* N_3≡As configuration, As substituting for the dangling-bond Si, near the interface of Si3N4 on the polar Al0.25Ga0.75N faces, 5.1 Å from the N-face Al0.25Ga0.75N (000-1) interface (interface 2) into the amorphous Si3N4: r2SCAN meta-GGA (remark: one site in one model; shallow levels aren't counted) equilibrium trap charge state with the Fermi level at E_v of Al0.25Ga0.75N 0.00 e, thermodynamically stable charge state at E_F = E_CBM in Al0.25Ga0.75N -1 e
* V_O near the interfaces of SiO2 on polar-terminated Al0.25Ga0.75N, d = 5.6 Å into a-SiO2 from the metal-polar (0001) Al0.25Ga0.75N interface (#1), 2 Si nearest neighbours: HSE06 hybrid DFT (remark: one site in one model; shallow levels aren't counted) equilibrium trap charge state with the Fermi level at E_v of Al0.25Ga0.75N 2 e, thermodynamically stable charge state at E_F = E_CBM in Al0.25Ga0.75N 0.00 e